DFT results

SrTiV$_3$O$_{10}$ in P-1, #2, double counting: following, bands: r2scan, kelvin: 600, wavelength: 633 by r²SCAN+DMFT at 600 K with no U on the anions, paramagnetic, at long wavelengths -> long-wave refractive index by DMFT 2.369
LaZn$_2$PN$_4$ in I-42m, #121 by HSE06 -> computed least direct gap 3.68 eV
BaAl3Si in I4mm, (103) surface by r2SCAN -> surface energy 0.67 J/m²
YV$_3$O$_9$ in P2$_1$/m, #11, (111)-oriented surface by r2SCAN -> ionization potential 8.12 eV
Gd4Te7 in P-4m2 by r²SCAN+rVV10 -> free path beyond which half of the heat is carried at 300 K by the Boltzmann equation in r2SCAN 12.4 nm, share of the heat-carrying phonons' scattering that is by four-phonon collisions at 300 K by the Boltzmann equation in r2SCAN 8.0 %
Pd$_{13}$Ge$_2$ in P-1, #2, (023)-oriented surface by r2SCAN -> surface energy 1.39 J/m²
titanium tin carbide MAX phase, spin-orbit: if heavy by the bands' velocities (r²SCAN, with PBEsol's spin-orbit correction) -> plasma energy in r2SCAN 4.59 eV
Y$_3$Se$_2$S$_2$ in C2/m, #12 by r2SCAN -> density 4.54 g/cm³, energy above competing phases 3 meV/atom, cohesive energy 5.62 eV/atom, states at Fermi level 0.24 per eV per atom